{"compound": "MoDySr2O6", "space_group": "P2_1/c", "method": "HSE06", "atomic volume [Å³ per atom]": 13.8}
{"compound": "MnGa4", "space_group": "Im-3m", "method": "r²SCAN", "atomic volume [Å³ per atom]": 17.3}
{"compound": "TcZr4", "space_group": "I4/m", "method": "r²SCAN", "atomic volume [Å³ per atom]": 21.1}
{"compound": "AlOs3Gd2", "space_group": "P6_3/mmc", "method": "r²SCAN", "atomic volume [Å³ per atom]": 18.3}
{"compound": "MnNi6Zn", "space_group": "Fm-3m", "method": "r²SCAN", "atomic volume [Å³ per atom]": 11.1}
{"compound": "Pd3Mg2Y3", "space_group": "P6_3/mcm", "method": "r²SCAN", "atomic volume [Å³ per atom]": 21.7}
{"compound": "AlB2", "space_group": "P6/mmm", "method": "r²SCAN", "atomic volume [Å³ per atom]": 8.4}
{"compound": "InYN2", "space_group": "Pmma", "method": "r²SCAN", "atomic volume [Å³ per atom]": 15.9}